low-density a-InGaZnO4 (ρ = 5.24 g/cm³), O atom (bonded to 2 In and 1 Zn at 1.88 to 2.08 Å), quenched structure 8, no defects / DFT (r2SCAN) (remark: such values missed their lab check; a learned potential made the glass) / ¹⁷O quadrupole coupling constant (C_Q): 5.48 MHz / quadrupolar asymmetry parameter ηQ: 0.87